Q: What does vdW-DF3-opt1 give for tetragonal Mg4AgAl3 (space group P4/mmm, No. 123)?
A: The volume is 19 A^3/atom.

Task: estimate the r2SCAN result for In2Al4P3As3 (space group P3m1).
Answer: hole conductivity effective mass (directional harmonic mean) 0.274 m0